First-principles data

Mg3HfNi8 [#160]
functional: r2SCAN
DOS at E_F with SOC: 0.77 per eV per atom
atomisation energy per atom including spin-orbit effects: 4.24 eV atom⁻¹